Computed values

With HSE06, we obtain for LaCoN3 (P-1) (remark: doubtful) a formation energy per atom of -0.43 eV atom⁻¹. Calculations on Rb4Mg2IClBr6 (C2/m) with LDA (remark: doubtful: it includes the strain energy of another functional's geometry) yield a formation energy per atom of -2.02 eV atom⁻¹. Calculations on Ni8Sb (I4/mmm) with GAM (remark: doubtful: it includes the strain energy of another functional's geometry) yield a formation energy per atom of -0.11 eV atom⁻¹. With LDA, we obtain for a 2D form of TiSbSe4 (C2/m) (1L nanosheet) a formation energy per atom of -0.57 eV atom⁻¹. With r2SCAN+D3(BJ), we obtain for NiSeS (R-3m) a formation energy per atom of -0.36 eV atom⁻¹. With PBEsol, we obtain for NaHg2GaO4 (I-42m) a formation energy per atom of -1.07 eV atom⁻¹. With r2SCAN, we obtain for Cu2GeS3 (Cmc21) a formation energy per atom of -0.42 eV atom⁻¹. Experiment gives Cu2GeS3 (Cc) a formation enthalpy of -226 kJ/mol (298 K, EMF). With PET-OMAD-S (machine-learned potential), we obtain for ordered LaSe0.75S1.25 (P1) a formation energy per atom of -1.64 eV atom⁻¹. Calculations on Cu2HgSnS2Se2 (Fmm2) with PBEsol+D3(BJ) (remark: doubtful: it includes the strain energy of another functional's geometry) yield a formation energy per atom of -0.27 eV atom⁻¹. With r2SCAN+SOC, we obtain for Mg2PtPd3 (Cmmm) (remark: doubtful: it includes the strain energy of another functional's geometry) a formation energy per atom of -0.58 eV atom⁻¹. Calculations on Cd3ZnSTe3 (Amm2) with HSE06 yield a formation energy per atom of -0.57 eV atom⁻¹. Calculations on Sn4S3Se3Te2 (Pm) with LDA (remark: doubtful: it includes the strain energy of another functional's geometry) yield a formation energy per atom of -0.29 eV atom⁻¹. Calculations on Y2Ni6B (Fm-3m) with HSE06 (remark: doubtful: it includes the strain energy of another functional's geometry) yield a formation energy per atom of -0.39 eV atom⁻¹. With r2SCAN+SOC, we obtain for HfZrTi3N5 (I4mm) (remark: doubtful: it includes the strain energy of another functional's geometry) a formation energy per atom of -1.89 eV atom⁻¹. With r2SCAN, we obtain for CoPt3Se6 (R-3) a formation energy per atom of -0.27 eV atom⁻¹. With r2SCAN+SOC, we obtain for Ti4AuN3 (P63/mmc) (remark: doubtful: it includes the strain energy of another functional's geometry) a formation energy per atom of -1.60 eV atom⁻¹. Calculations on MgZnGeO4 (Imma) with vdW-DF-C09 yield a formation energy per atom of -2.11 eV atom⁻¹. With HSE06, we obtain for InI2 (Pnna) a formation energy per atom of -0.70 eV atom⁻¹. With r2SCAN, we obtain for OsSbS (P21/c) (remark: doubtful: two programs disagree under PBEsol) a formation energy per atom of -0.35 eV atom⁻¹. Calculations on IrRh2Co2Ni3 (Fmmm) with PBEsol yield a formation energy per atom of 0.05 eV atom⁻¹. Calculations on InAlS2 (C2) with mBEEF (remark: doubtful: it includes the strain energy of another functional's geometry) yield a formation energy per atom of -0.89 eV atom⁻¹. With PBEsol, we obtain for Sc2AlSi2 (P4/mbm) a formation energy per atom of -0.77 eV atom⁻¹. With HSE06, we obtain for MnCu3Te4 (P-43m) (remark: doubtful: it includes the strain energy of another functional's geometry) a formation energy per atom of -0.16 eV atom⁻¹. Calculations on Y6Zn5Sn (Immm) with r2SCAN+D3(BJ) yield a formation energy per atom of -0.48 eV atom⁻¹.